Computed values

When Al(N(CH₃)₂)2(C5H5)_ads → Al(N(CH₃)₂)2_ads + C5H5_ads on the Al-terminated NiAl (100) surface is calculated with r2SCAN+rVV10//rev-vdW-DF2 (remark: the same calculation in rev-vdW-DF2 missed its lab check), the transition-state energy relative to the gas-phase reactant is -3.36 eV.

We ran optB88-vdW//rev-vdW-DF2 on the reaction Rh(cod)(Cp)* → Rh(cod)* + (Cp)* on Rh(211) precovered with 1.1 (Cp) per nm² (1.78 nm² cell, cod: 1,5-cyclooctadiene) (remark: the same calculation in rev-vdW-DF2 missed its lab check on clean surfaces' barriers) and found that its transition-state energy relative to the gas-phase reactant is -2.31 eV and its ΔΔE_TS (covered − clean, each vs. gas phase) is 0.58 eV.

When the reaction MoCp(CO)2(NO)* → Mo(CO)2(NO)* + (Cp)* on Mo(110) precovered with 6.8 O per nm² (supercell area of 1.75 nm²) is calculated with optB88-vdW//rev-vdW-DF2 (remark: the same calculation in rev-vdW-DF2 missed its lab check on clean surfaces' barriers; DFT didn't follow the whole path; the saddle is mainly another motion than the bond's breaking), the transition-state energy relative to the gas-phase reactant is -1.72 eV.

We ran RPBE//rev-vdW-DF2 on the reaction Ni(EtCp)2* → Ni(cyclo[C(CHCH3)CHCHCHCH])(EtCp)* + H* on Ni/Si-terminated NiSi(111) precovered with 5.2 Cl per nm² (supercell area of 1.54 nm²) (remark: the layer rearranges into a higher form than its reference, and a lower one may exist; the search may have missed a lower arrangement of the layer; any barrier to entering the layer is left out) and found that its transition-state energy relative to the gas-phase reactant is 1.48 eV.